DFT results

Compound & System & Theory & Remark & ⁶⁷Zn NMR quadrupolar coupling parameter C_Q [MHz] \\
\hline
InGaZnO4 with an amorphous structure & Zn atom (bonded to 4 O at 1.94 to 2.02 Å), defect-free quenched configuration #5 & HSE06 on r2SCAN geometries & such values missed their lab check; a learned potential made the glass; the sign means little, as η is near 1 & -19.0 \\